First-principles data

r²SCAN predicts that trigonal Si₃H₄ (P3, No. 143) has a density of 1.46 g/cm³, an energy above competing phases of 69 meV/atom and a cohesive energy of 3.27 eV/atom.